Calculated properties

[DFT (PBEsol)] monoclinic C₁₃H₁₁Br₂N₂Sb (Cm, #8), biaxially strained by +2% in the (001) plane (remark: doubtful): electron effective mass = 3.46 mₑ